DFT results

Rb2LaNpS4 [No. 10]; r²SCAN+rVV10 shifted to the HSE06 gap; computed onset–gap separation (E_onset − E_gap) 0.34 eV; direct optical absorption onset E_onset at 10 μm⁻¹ 2.48 eV; α_dir(589 nm) 2.6 per μm; photovoltaic efficiency limit of a 0.5 μm film from direct optical transitions 21.7 %
Rb4RhSbCl12 [No. 123]; r²SCAN+rVV10 shifted to the HSE06 gap; computed onset–gap separation (E_onset − E_gap) 0.22 eV; direct optical absorption onset E_onset at 10 μm⁻¹ 4.67 eV; α_dir(589 nm) 0.00 per μm; photovoltaic efficiency limit of a 0.5 μm film from direct optical transitions 19.4 %
K3Y2NpS6 [No. 12]; r²SCAN+rVV10 shifted to the HSE06 gap; computed onset–gap separation (E_onset − E_gap) 0.13 eV; direct optical absorption onset E_onset at 10 μm⁻¹ 2.63 eV; α_dir(589 nm) 0.038 per μm; photovoltaic efficiency limit of a 0.5 μm film from direct optical transitions 18.0 %
CuGaZrS3 [Cmcm]; r²SCAN shifted to the HSE06 gap; computed onset–gap separation (E_onset − E_gap) 0.27 eV; direct optical absorption onset E_onset at 10 μm⁻¹ 2.43 eV; α_dir(589 nm) 6.4 per μm; photovoltaic efficiency limit of a 0.5 μm film from direct optical transitions 26.9 %
Rb2PbBr3Cl [No. 71]; r²SCAN shifted to the HSE06 gap + spin-orbit coupling; computed onset–gap separation (E_onset − E_gap) 0.00 eV; direct optical absorption onset E_onset at 10 μm⁻¹ 3.42 eV; α_dir(589 nm) 4.4 per μm; photovoltaic efficiency limit of a 0.5 μm film from direct optical transitions 21.7 %
Mg2CoH4 [No. 63]; r²SCAN shifted to the HSE06 gap; computed onset–gap separation (E_onset − E_gap) 0.21 eV; direct optical absorption onset E_onset at 10 μm⁻¹ 2.05 eV; α_dir(589 nm) 12 per μm; photovoltaic efficiency limit of a 0.5 μm film from direct optical transitions 25.7 %
MgTiNi2Bi2 [No. 122]; r²SCAN shifted to the HSE06 gap; computed onset–gap separation (E_onset − E_gap) 0.34 eV; direct optical absorption onset E_onset at 10 μm⁻¹ 0.92 eV; α_dir(589 nm) 56 per μm; photovoltaic efficiency limit of a 0.5 μm film from direct optical transitions 9.8 %
Rb4HgBi2 [No. 166]; r²SCAN+rVV10 shifted to the HSE06 gap; computed onset–gap separation (E_onset − E_gap) 0.60 eV; direct optical absorption onset E_onset at 10 μm⁻¹ 2.07 eV; α_dir(589 nm) 13 per μm; photovoltaic efficiency limit of a 0.5 μm film from direct optical transitions 18.8 %
SrSn3S4 [Pm]; r²SCAN+rVV10 shifted to the HSE06 gap; computed onset–gap separation (E_onset − E_gap) 0.07 eV; direct optical absorption onset E_onset at 10 μm⁻¹ 2.31 eV; α_dir(589 nm) 5.1 per μm; photovoltaic efficiency limit of a 0.5 μm film from direct optical transitions 28.0 %
Tl3Er3PaS8 [No. 166]; r²SCAN+rVV10 shifted to the HSE06 gap (remark: 4f levels left out); computed onset–gap separation (E_onset − E_gap) 0.18 eV; direct optical absorption onset E_onset at 10 μm⁻¹ 4.48 eV; α_dir(589 nm) 1.5 per μm; photovoltaic efficiency limit of a 0.5 μm film from direct optical transitions 18.1 %
K3Ta2AsSe11 [Cc]; r²SCAN+rVV10 shifted to the HSE06 gap; computed onset–gap separation (E_onset − E_gap) 0.05 eV; direct optical absorption onset E_onset at 10 μm⁻¹ 2.45 eV; photovoltaic efficiency limit of a 0.5 μm film from direct optical transitions 21.5 %
K2Li2PuS4 [C2/m]; r²SCAN shifted to the HSE06 gap; computed onset–gap separation (E_onset − E_gap) 0.02 eV; direct optical absorption onset E_onset at 10 μm⁻¹ 2.81 eV; α_dir(589 nm) 1.4 per μm; photovoltaic efficiency limit of a 0.5 μm film from direct optical transitions 18.5 %